## Si(001)-(2×1) surface terminated with hydrogen except at the reaction site, band of the Si-Cl stretch of Cl bonded to Si (mixed with the motion of the slab's own bonds; one mode per cell) at the reacting site before the step Cl* + H* → HCl(g) (with both atoms from the first of two neighbouring top atoms that aren't dimerised (SiH-Cl and SiH-H); each site atom also has an outer H), 2.4 nm² per periodic cell
DFT-PBEsol results
average length of the bonds undergoing the stretching vibration: 2.078 angstrom

## a-SiO2 with 4.1 surface OH sites per nm², band of the O-H stretch of OH bonded to Si (2 modes per cell) at the reacting site before the step O-H* + SiMe3Cl → O-SiMe2Cl* + CH4, 1.5 nm² per periodic cell
rev-vdW-DF2 results
remark: one small patch, and a learned potential made the glass
average length of the bonds undergoing the stretching vibration: 0.970 angstrom